Simulation summary

Formula, Space group, Case, Functional, Remark, E_f [eV]
monoclinic Na2MnSnO4, P2/m, "H_i⁰, 32-atom simulation cell, with respect to the elemental phases", N12, doubtful: it includes the strain energy of another functional's geometry, 1.41
tetragonal LaScPd6, P4/mmm, "Sc_La⁰, 32-atom simulation cell, with respect to the elemental phases", rev-vdW-DF2, doubtful: it includes the strain energy of another functional's geometry, -0.42
tetragonal LiAg2NbSe4, P-42m, "Se_Nb⁰, 32-atom simulation cell, with respect to the elemental phases", MACE-MPA-0 (machine-learned potential), -, 4.99
monoclinic ordered Cd0.5Zn0.5S0.75Te0.25, Pm, "V_S⁰ (site 1 of 3), 32-atom simulation cell, with respect to the elemental phases", r2SCAN, -, 3.48
monoclinic ordered Hg0.2Zn0.8S0.6Te0.4, Cm, "Te_i⁰, 30-atom simulation cell, with respect to the elemental phases", AM05, doubtful: it includes the strain energy of another functional's geometry, 2.41
tetragonal HfTi4N4, I4/m, "V_Ti⁰, 36-atom simulation cell, with respect to the elemental phases", PBEsol, -, 3.72
tetragonal CuInSn2, P4/mmm, "Sn_Cu⁰, 32-atom simulation cell, with respect to the elemental phases", PBEsol, -, 0.76
monoclinic Zr3PdZn8, Cm, "V_Zr⁰ (next to 3 Pd, 12 Zn and 1 Zr), 36-atom simulation cell, with respect to the elemental phases", r2SCAN, -, 2.46
Ta2Ru, Cmcm, "neutral Ru vacancy, 36-atom cell, Ru-rich", PBEsol, -, 2.53
trigonal ordered In0.5Al0.5N, P3m1, "V_N⁰ (next to 3 Al and 1 In), 36-atom simulation cell, with respect to the elemental phases", PBEsol, -, 3.90
La4RhPd, P4/mcc, "neutral La vacancy, 24-atom cell, from the pure elements", PBEsol, -, 1.41
tetragonal ordered Mg0.5Zn0.5O, P-421m, "Mg_Zn⁰ (site 1 of 2), 32-atom simulation cell, with respect to the elemental phases", r2SCAN, -, -2.38
monoclinic Pd3Ag2Al, C2/m, "V_Ag⁰ (site 3 of 3), 36-atom simulation cell, with respect to the elemental phases", TM, doubtful: it includes the strain energy of another functional's geometry, 1.80
triclinic Ga6PAs2Sb3, P1, "V_Ga⁰ (site 2 of 6), 24-atom simulation cell, with respect to the elemental phases", WC, doubtful: it includes the strain energy of another functional's geometry, 1.65
trigonal CsFeGaF6, P312, "O_i⁰, 27-atom simulation cell, with respect to the elemental phases", optPBE-vdW, doubtful: it includes the strain energy of another functional's geometry, -1.32
monoclinic ordered Ga0.2Al0.8N, Cm, "V_N⁰ (site 2 of 5), 50-atom simulation cell, with respect to the elemental phases", HSE06, -, 4.96
hexagonal HfCr3Ge2, P63/mmc, "V_Cr⁰ (7-fold site), 36-atom simulation cell, with respect to the elemental phases", PBEsol, doubtful, 0.14
tetragonal Ta2Ru3IrAl2, P4mm, "V_Ta⁰ (8-fold site), 32-atom simulation cell, with respect to the elemental phases", r2SCAN, -, 3.14
monoclinic SrAsH, P21/m, "V_Sr⁰, 48-atom simulation cell, with respect to the elemental phases", r2SCAN+D3(BJ)-ATM, -, 5.39
Cd8S5Te3, Cm, "neutral S vacancy (site 4 of 5), 32-atom cell, from the pure elements", PBEsol, -, 2.66
monoclinic In5Te6, C2/m, "V_Te⁰ (site 2 of 2), In-rich limit, 33-atom supercell", vdW-DF2, doubtful: it includes the strain energy of another functional's geometry, 0.10
monoclinic Hg2Zn4STe5, Cm, "Hg_Zn⁰ (site 4 of 4), 36-atom simulation cell, with respect to the elemental phases", SG4, doubtful: it includes the strain energy of another functional's geometry, 0.54
BaSn2O3, Pca21, "neutral O vacancy (site 3 of 3), 24-atom cell, from the pure elements", HSE06, doubtful: it includes the strain energy of another functional's geometry, 3.98
HfSnS4, C2/m, "neutral Hf interstitial, 36-atom cell, from the pure elements", r2SCAN+D3(BJ)-ATM, -, -3.31
cubic TiPdNi4, F-43m, "V_Pd⁰, 24-atom simulation cell, with respect to the elemental phases", LDA, doubtful: it includes the strain energy of another functional's geometry, 2.74
hexagonal Y2Rh3Si, P63/mmc, "V_Rh⁰, 36-atom simulation cell, with respect to the elemental phases", vdW-DF-C09, doubtful: it includes the strain energy of another functional's geometry, 2.84
hexagonal TaIrAl, P-62m, "Al_Ta⁰, 27-atom simulation cell, with respect to the elemental phases", rev-vdW-DF2, doubtful: it includes the strain energy of another functional's geometry, -0.14
monoclinic SnPtO4, P2/m, "V_O⁰ (next to 2 Pt and 1 Sn), 24-atom simulation cell, with respect to the elemental phases", HSE06, doubtful: it includes the strain energy of another functional's geometry, 3.11
tetragonal BiNbO4, I41/a, "V_O⁰, 24-atom simulation cell, with respect to the elemental phases", PBEsol, -, 4.86
LiMnSb, P4/nmm, "neutral H interstitial, 24-atom cell, from the pure elements", PBEsol, doubtful: this method may have relaxed the cell to another structure than the given one, 0.47
trigonal Nb3VN4, P3m1, "v_N⁰ (site 3 of 4), 32-atom simulation cell, with respect to the elemental phases", r2SCAN, -, 2.63
rhombohedral ordered BaS0.25Se0.75, R-3m, "V_Ba⁰ (next to 3 S and 3 Se), 32-atom simulation cell, with respect to the elemental phases", r2SCAN+rVV10, -, 7.96